First-principles data

[rev-vdW-DF2//r2SCAN+rVV10] GaEt3 adsorbed on Ge(100)-(2×1), with one OH and one H on each dimer, and every OH on the same side of the row, coverage 0.78 per nm², reacted: split into GaC4H11O (with OH from the surface, on O) and C2H5 (on Ge), 1 Ga-C bond opened (remark: not checked against measurements; other products may be lower): reactive adsorption energy relative to the gas-phase molecule (negative = exothermic) = -1.68 eV
[r2SCAN+rVV10] SiHMe3 adsorbed on hydroxylated wurtzite ZnO(0001), with 5.6 bridging OH per nm², coverage 0.92 per nm², reacted: split into SiC3H9 (on O) and H (on Zn), 1 Si-H bond opened (remark: not checked against measurements; the slab has an unscreened polarization field; other products may be lower): reactive adsorption energy relative to the gas-phase molecule (negative = exothermic) = -1.55 eV
[ωB97M-V//r2SCAN+rVV10] SiH2Cl2 adsorbed on bare InAs(110), coverage 0.64 per nm², reacted: split into SiH2Cl (on As) and Cl (on In), 1 Si-Cl bond opened (remark: the same calculation in r2SCAN+rVV10 missed its lab check; other products may be lower): reactive adsorption energy relative to the gas-phase molecule (negative = exothermic) = -0.80 eV
[RPBE-D3//r2SCAN+rVV10] adsorbed O₃ on a GaN(0001) surface with H on 75% of the top Ga atoms, coverage 0.95 per nm², reacted: split into O2H (with H from the surface, on Ga) and OH (with H from the surface, on Ga), 1 O-O bond opened (remark: not checked against measurements; the slab has an unscreened polarization field; other products may be lower): reactive adsorption energy relative to the gas-phase molecule (negative = exothermic) = -6.28 eV